Simulation summary

When a Ga atom (bonded to 4 O; 2.68 Å from the defect) at interstitial H (charge -1; as a hydroxyl; nearest metals Ga at 2.7 Å, In at 2.7 Å, In at 2.8 Å, In at 2.9 Å and In at 3.1 Å) in amorphous In-Ga-Zn oxide (In:Ga:Zn = 2:2:1) is calculated with LAK on r2SCAN geometries (remark: such values missed their lab check; a learned potential made the glass; metals trap two of the electrons, and in HSE06 such forms are almost never as stable as charge +1), the gallium-71 quadrupolar coupling C_Q is -14.4 MHz.
When a Ga atom (bonded to 4 O; 2.38 Å from the defect) at interstitial H (charge +1; as a hydroxyl; nearest metals Ga at 2.4 Å, Ga at 2.4 Å, Zn at 2.4 Å, Ga at 2.7 Å and Zn at 2.8 Å) in amorphous In-Ga-Zn oxide (In:Ga:Zn = 1:2:1) is calculated with LAK on r2SCAN geometries (remark: such values missed their lab check; a learned potential made the glass), the gallium-71 quadrupolar coupling C_Q is 19.9 MHz.
We ran HSE06 on r2SCAN geometries on a Ga atom (bonded to 4 O at 1.83 to 1.89 Å) (the higher in coupling of 2 such) in low-density amorphous InGaZnO4 (5.24 g/cm³) (defect-free, melt-quenched sample 4) (remark: such values missed their lab check; a learned potential made the glass) and found that its gallium-71 quadrupolar coupling C_Q is 16.0 MHz.
When a Ga atom (bonded to 4 O; 3.69 Å from the defect) at an O vacancy (charge +2; the missing O was bonded to 2 In and 2 Zn; nearest metals In at 2.0 Å, In at 2.2 Å, Zn at 2.7 Å, Zn at 3.2 Å and Zn at 3.7 Å) in amorphous In-Ga-Zn oxide (In:Ga:Zn = 1:3:2) is calculated with HSE06 on r2SCAN geometries (remark: such values missed their lab check; a learned potential made the glass; the sign means little, as η is near 1), the gallium-71 quadrupolar coupling C_Q is 9.2 MHz.
When a Ga atom (bonded to 4 O; to 5 O without the defect; 2.61 Å from the defect) at an O vacancy (charge +2; the missing O was bonded to 3 Ga; nearest metals Ga at 2.6 Å, Ga at 2.8 Å, Ga at 2.8 Å, Ga at 3.0 Å and Ga at 3.2 Å) in amorphous Ga2O3 is calculated with HSE06 on r2SCAN geometries (remark: such values missed their lab check; a learned potential made the glass), the gallium-71 quadrupolar coupling C_Q is 12.5 MHz.
We ran DFT-r2SCAN on a Ga atom (bonded to 4 O at 1.82 to 1.87 Å) (the lower in coupling of 2 such) in In-Ga-O in the amorphous phase (In:Ga at. ratio 1:5) (defect-free, melt-quenched sample 2) (remark: such values missed their lab check; a learned potential made the glass) and found that its gallium-71 quadrupolar coupling C_Q is 12.6 MHz and its electric field gradient asymmetry parameter is 0.58.
When a Ga atom (bonded to 4 O at 1.87 to 1.93 Å) in amorphous oxide with a metal composition of In:Ga:Zn = 2:1:1 (defect-free, melt-quenched sample 3) is calculated with DFT-r2SCAN (remark: such values missed their lab check; a learned potential made the glass), the gallium-71 quadrupolar coupling C_Q is 26.5 MHz and the electric field gradient asymmetry parameter is 0.66.
When a Ga atom (bonded to 4 O; 3.10 Å from the defect) at interstitial H (charge +1; as a hydroxyl; nearest metals Ga at 2.4 Å, In at 2.6 Å, In at 2.6 Å, Zn at 2.7 Å and Zn at 2.9 Å) in amorphous In-Ga-Zn oxide (In:Ga:Zn = 1:3:6) is calculated with HSE06 on r2SCAN geometries (remark: such values missed their lab check; a learned potential made the glass), the gallium-71 quadrupolar coupling C_Q is 20.5 MHz.